DFT results

Compound, Symmetry, Case, Functional, Site-projected net spin of p character (PAW sphere) [electrons]
monoclinic HfO2, P21/c, "C on O's site next to La on Hf's site, charge 0, spin 1/2, on the O site with 4 Hf at a mean 2.20 Å, about C1 symmetry, nucleus: O with 3 Hf at 2.02 to 2.14 Å, 4.49 Å from the atom with the most spin", HSE06 hybrid DFT, 0.012